Calculated properties

Calculations on a neutral Ti-site vacancy (V_Ti) (site 1 of 3) in Ti3MoSi4 in Pm, No. 6 (32 atoms per supercell) with GGA-PBEsol yield an electronic DOS in a window of about ±0.4 eV centered on the Fermi energy of 0.541 states/eV per atom. Calculations on Ni3AuInBi in P3m1, No. 156 with HSE yield an electronic DOS in a window of about ±0.4 eV centered on the Fermi energy of 0.354 states/eV per atom. Calculations on a neutral Ir-on-Ta antisite (Ir_Ta) in TaWIr6 in P4/mmm, No. 123 (32 atoms per supercell) with SOGGA yield an electronic DOS in a window of about ±0.4 eV centered on the Fermi energy of 0.582 states/eV per atom. Calculations on a substitutional Zr impurity at the Y site (Zr_Y) in YPtSi in Pnma, No. 62 (1 out of 8) with optB88-vdW yield an electronic DOS in a window of about ±0.4 eV centered on the Fermi energy of 0.411 states/eV per atom. With HSE, we obtain for a substitutional Ta impurity at the Nb site (Ta_Nb) in Nb2IrRh in P4/mmm, No. 123 (1 out of 16) an electronic DOS in a window of about ±0.4 eV centered on the Fermi energy of 0.641 states/eV per atom. Calculations on Hg substituting for Zn in Ni2AuZn in P4/mmm (1 in 8) with AM05 yield an electronic DOS in a window of about ±0.4 eV centered on the Fermi energy of 1.088 states/eV per atom, a spin polarization ratio near the Fermi energy of -22.74 %, a net spin magnetization integrated over the cell of 3.423 μ_B and a highest spin moment of any atom of 0.233 μ_B. With r²SCAN, we obtain for V substituting for Hf in Hf2IrNi3Si4 in P-4m2 (1 in 8) an electronic DOS in a window of about ±0.4 eV centered on the Fermi energy of 0.331 states/eV per atom, a spin polarization ratio near the Fermi energy of 8.00 %, a net spin magnetization integrated over the cell of 1.707 μ_B and a highest spin moment of any atom of 2.076 μ_B. Calculations on Au3Cu2In in Cmmm, No. 65 with TASK yield an electronic DOS in a window of about ±0.4 eV centered on the Fermi energy of 0.262 states/eV per atom.